Simulation summary

IrHCl2 adsorbed on Ir(111) by RPBE//rev-vdW-DF2 (remark: the same calculation in rev-vdW-DF2 missed its lab check; some starts fell apart, so it may be short-lived) -> formation energy (against Ir(s), HCl(g) and H2(g)) -0.60 eV
NH₂NH adsorbed on Ru(0001) with an Cl precoverage of 6.9 nm⁻², periodic surface cell of 1.02 square nanometres by r²SCAN+rVV10//rev-vdW-DF2 (remark: the same calculation in rev-vdW-DF2 missed its lab check on clean surfaces) -> formation energy (against NH3(g) and H2(g)) 0.85 eV, change in adsorption energy from the clean surface (positive if weaker) 0.80 eV
O_i defect in amorphous In-Ga oxide, cation ratio In:Ga = 1:5, mean over 3 sites with 1 In + 2 Ga around the defect's anion, Fermi level at the conduction band minimum, against ½O2 by HSE06 hybrid DFT (remark: a learned potential made the glass; not checked against measurements, and a related check on crystals missed) -> formation energy (charge -2) -1.44 eV
C2 adsorbed on Si-terminated hexagonal MoSi2(10-11) by RPBE//rev-vdW-DF2 (remark: the same calculation in rev-vdW-DF2 missed its lab check) -> formation energy (against CH4(g) and H2(g)) 4.50 eV